Calculated properties

hydrogen substituting for oxygen (H_O) in a-InGaZnO4 at a low density of 5.53 g/cm³ was studied in DD-PBE0 (remark: a learned potential made the glass; not checked against measurements; leaves out levels buried in the valence band; some of its traps are shallow in r2SCAN, and may ionise in a larger cell), where its SD over sites of the filled KS defect level, q = -1 equals 0.43 eV. oxygen vacancy in 3:1:1 amorphous In-Ga-Zn oxide (In:Ga:Zn cation ratio) was studied in DD-PBE0 (remark: a learned potential made the glass; may be too deep; leaves out levels buried in the valence band; some of its traps are shallow in r2SCAN, and may ionise in a larger cell), where its SD over sites of the filled KS defect level, q = 0 equals 0.47 eV. Within DFT (r2SCAN), a single H trapped at an O vacancy in amorphous Ga–Zn–O with an Ga:Zn cation ratio of 1:1 (remark: a learned potential made the glass; not checked against measurements; leaves out levels buried in the valence band; some of its traps are shallow in r2SCAN, and may ionise in a larger cell) is found to have a SD over sites of the filled KS defect level, q = -1 of 0.42 eV. Within DD-PBE0, an O vacancy holding one H in amorphous In-Ga-Zn oxide (In:Ga:Zn = 1:4:1) (remark: a learned potential made the glass; not checked against measurements; leaves out levels buried in the valence band; some of its traps are shallow in r2SCAN, and may ionise in a larger cell) is found to have a SD over sites of the filled KS defect level, q = -1 of 0.53 eV. Within DD-PBE0, V_O in a-In-Ga-O (In:Ga = 1:1) (remark: a learned potential made the glass; may be too deep; leaves out levels buried in the valence band; some of its traps are shallow in r2SCAN, and may ionise in a larger cell) is found to have a SD over sites of the filled KS defect level, q = 0 of 0.46 eV. Within DD-PBE0, a single H trapped at an O vacancy in amorphous In–Zn–O with an In:Zn cation ratio of 1:5 (remark: a learned potential made the glass; not checked against measurements; leaves out levels buried in the valence band; some of its traps are shallow in r2SCAN, and may ionise in a larger cell) is found to have a SD over sites of the filled KS defect level, q = -1 of 0.37 eV. an O vacancy holding one H in amorphous In-Ga-Zn oxide (In:Ga:Zn = 5:1:6) was studied in HSE06 (relaxed in HSE06) (remark: a learned potential made the glass; not checked against measurements; leaves out levels buried in the valence band; some of its traps are shallow in r2SCAN, and may ionise in a larger cell), where its SD over sites of the filled KS defect level, q = -1 equals 0.21 eV. interstitial H in amorphous In-Ga-Zn oxide (In:Ga:Zn = 1:1:4) was studied in DD-PBE0 (remark: a learned potential made the glass; not checked against measurements; leaves out levels buried in the valence band; some of its traps are shallow in r2SCAN, and may ionise in a larger cell), where its standard deviation over sites of the filled Kohn-Sham defect level (charge -1, as a hydroxyl beside two trapped electrons) equals 0.53 eV.